Computed values

SnZnNi6N2 (space group #123)
functional: DFT (r2SCAN)
total magnetic moment per atom: 0.00 Bohr magnetons per atom

Zn16RuSi15N32 (space group P1)
functional: r2SCANh
enthalpy of formation: -0.90 eV/atom

Pb2SrSbAs (space group #160)
functional: rev-vdW-DF2
total magnetic moment per atom: 0.00 Bohr magnetons per atom

Ir3CuSn4 (space group Pmn21)
functional: DFT (r2SCAN)
volume per atom: 19.4 Å3/atom

silver bismuth disulfide(102) slab (space group #123)
functional: r2SCAN+rVV10
remark: perhaps lowered by a distortion
surface energy per unit area: 0.48 J/m2

CaY2S2F4 (space group I4/mmm)
functional: PBEsol-1/2
E_g^dir − E_g (PBEsol-1/2): 0.00 eV

Co3GeSi5 (space group P-3m1)
functional: DFT (r2SCAN)
rigidity modulus: 70 GPa
modulus of elasticity: 185 GPa

FePO4 (space group P-1)
functional: r2SCAN+U+rVV10
rigidity modulus: 33 GPa
modulus of elasticity: 79 GPa